When Na2InSbI6 in R3 is calculated with PBEsol (remark: doubtful), the mean electronic relative permittivity is 6.714 and the long-wavelength refractive index (mean over directions) is 2.591.
When HgPb2I2Cl2 in Cm is calculated with r2SCAN, the mean electronic relative permittivity is 4.797 and the long-wavelength refractive index (mean over directions) is 2.190.